Simulation summary

Formula; Space group; Case; Theory; Result
RbNaMgCl4; I4mm; -; PET-OMat-S (machine-learned potential); minimum optical phonon frequency ω_min at the Γ point (imaginary modes negative) -71.65 cm-1
In3GaTe2S2; Cm; -; r2SCAN+D3(BJ); "ρ 4.973 g/cm³; average nearest-neighbor distance 2.554 Å; lattice constant a 17.95 Å; cell parameter along the b axis 4.016 Å; lattice parameter c 6.933 Å; conventional unit cell angle β 101.4 degrees"
BaSrSeSO8; P3m1; +1% biaxial strain in the (10-10) plane; r2SCAN+SOC; calculated minimum direct band gap 4.909 eV
trigonal Al₆P₃AsSb₂; P3m1, No. 156; -; PET-OMAD-S (machine-learned potential); E_form -0.34 eV per atom